Calculated properties

| compound | symmetry | system | theory | result |
|---|---|---|---|---|
| SbGaSe2Te | Pm | - | r2SCAN+rVV10 | density of states within about 0.4 eV of the Fermi level 0.274 states/eV per atom |
| MnFe₂Co₂ (001) | C2/m, monoclinic | 13.3 Å slab | PBEsol | mean distance to the nearest neighbour 2.383 Å; distance between the film's outermost nuclei 12.19 Å; shortest distance between two atoms 2.311 Å |